Within SevenNet-l3i5 (machine-learned potential), CrFeCo6Si8 (R3) is found to have a B$_{0}$ of 192 GPa.
ScFe$_{2}$Co$_{2}$Ge$_{2}$ (Pnnm, orthorhombic) was studied in DFT-PBE, where its mean atomic volume equals 13.7 Å^3/atom.
InTe (Fm-3m) (at 4 GPa) was studied in r2SCAN+D3(BJ), where its DOS near E$_{F}$ (about ±0.2 eV) equals 0.414 states/eV per atom.
MgPbO$_{3}$ (R3c, rhombohedral) was studied in r2SCAN+rVV10, where its mean atomic volume equals 11.9 Å^3/atom.
HfZrO$_{4}$ (P4/mmm, tetragonal) (P = 2 GPa) was studied in mBJ, where its calculated E$_{g}$^dir equals 4.634 eV.
Within DFT-PBE, Sr$_{2}$ScNbO$_{6}$ (P4/mmm, tetragonal) is found to have a mean atomic volume of 13.7 Å^3/atom.
ScGaN$_{2}$ (P3m1, trigonal) (strained +5.4% in shear between [11$\bar{2}$0] and [0001]) was studied in DFT-PBE, where its conduction-band effective mass equals 0.27 mₑ.
Within DFT-PBE, In$_{2}$NAs (Pmn2$_{1}$, orthorhombic) is found to have an a-axis lattice constant of 3.870 angstrom, a length of lattice vector b of 7.054 angstrom, a c lattice constant of 6.365 angstrom, a ρ of 6.088 g/cm^3, a mean nearest-neighbour (NN) spacing of 2.309 angstrom and a shortest In–neighbor distance in the first coordination shell of 2.189 angstrom.